Simulation summary

When ordered In0.5Ga0.5Se [R3m] is calculated with r²SCAN, the hole eff. mass (directional harmonic avg.) is 0.207 mₑ.